DFT results

| Compound | Symmetry | Case | Theory | Remark | Result |
|---|---|---|---|---|---|
| Cd2STe | Pmc21 | (010) face, 7.5 Å thin film | Stillinger-Weber (force field) | - | surface energy 0.56 J/m^2 |
| francium magnesium hydride Fr2MgH4 | I4/mmm | - | r2SCAN meta-GGA | - | a 4.349 Å; unit-cell parameter c 15.23 Å |
| lanthanum gold aluminum silicide La3AuAl3Si2 | P-62m | - | mBEEF | - | electronic density of states near the Fermi level (within about 0.2 eV) 0.443 states/eV per atom |
| Ba2VS4 | P21/m | neutral S vacancy (site 2 of 3), 28-atom cell | r2SCAN meta-GGA | - | average outward movement of the atoms coordinating the defect site 0.194 Å; maximum atomic displacement in the host lattice 0.299 Å |
| hafnium vanadium oxide HfV3O8 | Pmmm | Bi_{V} (site 1 of 3), 1-in-9 replacement | optPBE-vdW | - | electronic density of states near the Fermi level (within about 0.4 eV) 0.443 states/eV per atom; spin polarization near the Fermi level 94.12 %; total spin magnetic moment of the cell 7 Bohr magnetons; maximum spin magnetic moment on a single atom 1.180 Bohr magnetons |
| Ti2Pd2Au2InAl | P-4m2 | Au_{Ti}^× (8-fold site), 32-atom supercell | r2SCAN meta-GGA | doubtful: the average over energy may be far from the value at the Fermi level itself, and can even change the other way | electronic density of states near the Fermi level (within about 0.4 eV) 0.533 states/eV per atom |
| barium tin germanide BaSn2Ge2 | I4/mmm | (100) face, 4.9 Å thin film | r2SCAN meta-GGA | - | average nearest-neighbour interatomic distance 2.960 Å; slab thickness between the outermost nuclei 2.459 Å; shortest interatomic distance d_min 2.719 Å |
| intermetallic ZrTi3Pt4Pd8 | I4/mmm | - | HSE06 hybrid DFT | - | calculated energy gap 0.00 eV |